{"formula": "Li2PtGa", "sg": "F-43m, no. 216", "xc": "DFT (PBEsol)", "density of electronic states g(E) within roughly 0.2 eV on either side of the Fermi level [states/eV per atom]": 0.338, "average band velocity magnitude at E_F [10⁵ m/s]": 8.710, "VRH shear modulus G [GPa]": 35.88, "E_VRH [GPa]": 95.24, "single-crystal elastic constant C11 [GPa]": 111.0, "single-crystal elastic constant C12 [GPa]": 82.30}
{"formula": "SiSn", "sg": "Pmma, no. 51", "case": "under biaxial strain of +1.5% in the (001) plane", "xc": "DFT (PBE)", "lowest ω_opt(Γ) (< 0 if imaginary) [1/cm]": 61.48}
{"formula": "K2SrC2O6", "sg": "R-3m, no. 166", "xc": "DFT (PBEsol)", "remark": "doubtful", "orientationally averaged effective hole mass (harmonic average) [m₀]": 2.466}
{"formula": "HfVN2", "sg": "P-6m2", "case": "-1.2% biaxial strain in the (0001) plane", "xc": "DFT-LDA", "density of electronic states g(E) within roughly 0.2 eV on either side of the Fermi level [states/eV per atom]": 0.375, "average band velocity magnitude at E_F [10⁵ m/s]": 3.514, "strain energy E_s [meV atom⁻¹]": 5.580, "mean in-plane stress σ_∥ (positive = tensile) [GPa]": -8.052}
{"formula": "Ti", "sg": "P6/mmm", "xc": "DFT-LDA", "density of electronic states g(E) within roughly 0.2 eV on either side of the Fermi level [states/eV per atom]": 1.004, "average band velocity magnitude at E_F [10⁵ m/s]": 2.339}
{"formula": "Pb2SnTiO6", "sg": "R3m, no. 160", "xc": "DFT (PBEsol)", "E_f [eV/atom]": -1.91}
{"formula": "γ-Sn3N4", "experiment": "band gap = 1.6 eV (γ, spinel, direct, approximate)", "xc": "vdW-DF-cx", "remark": "doubtful: the gap is so narrow that the bands may be crossed or inverted", "calculated minimum direct energy gap [eV]": 0.018}
{"formula": "TaGe2", "sg": "P6222", "xc": "DFT (PBE)", "remark": "without LO-TO splitting", "ω_max(Γ) [1/cm]": 239}
{"formula": "In2Sb4Te9", "case": "isolated sheet", "xc": "RPBE", "ionization energy [eV]": 4.66}
{"formula": "TiTaRu2", "sg": "P4/mmm, no. 123", "case": "under uniaxial strain of -0.5% in the [001] direction", "xc": "DFT (PBE)", "density of electronic states g(E) within roughly 0.2 eV on either side of the Fermi level [states/eV per atom]": 0.825, "average band velocity magnitude at E_F [10⁵ m/s]": 2.926, "strain energy E_s [meV atom⁻¹]": 0.088, "stress along the uniaxial loading direction (positive for tension) [GPa]": -0.577}
{"formula": "Rh4CoAl3", "sg": "P3m1", "xc": "PET-OMat-S (machine-learned potential)", "bulk elastic modulus [GPa]": 176}
{"formula": "RuNiSi2", "sg": "Pmn21, no. 31", "xc": "DFT (PBE)", "remark": "without LO-TO splitting", "ω_max(Γ) [1/cm]": 495}
{"formula": "Pb2ZrTiO6", "sg": "I4mm", "case": "-1.6% biaxial strain in the (001) plane", "xc": "PET-MAD-S 1.6 (machine-learned potential)", "strain energy E_s [meV atom⁻¹]": 4.113, "mean in-plane stress σ_∥ (positive = tensile) [GPa]": -2.648}
{"formula": "In4TeSeS2", "sg": "P3m1, no. 156", "xc": "PET-OMAD-S+D3(BJ) (machine-learned potential)", "lowest ω_opt(Γ) (< 0 if imaginary) [1/cm]": 23.26}
{"formula": "SnF2", "sg": "Fm-3m, no. 225", "xc": "DFT-LDA", "calculated band gap [eV]": 3.20}
{"formula": "Tl2LiBiCl6", "sg": "P4/mmm, no. 123", "xc": "PET-OMat-S (machine-learned potential)", "average volume per atom [Å^3/atom]": 31.1}